First-principles data

Crystal & Case & Theory & Result \\
\hline
gaseous VCp(OH) & name: (cyclopentadienyl)(hydroxo)vanadium & ωB97M-V//ωB97X-D3(BJ) & lowest-energy spin multiplicity 4 \\
gaseous Ir(CH3NC(CH2)NCH3)(CO)2 & - & ωB97M-V//ωB97X-D3(BJ) & 2S+1 (ground state) 2 \\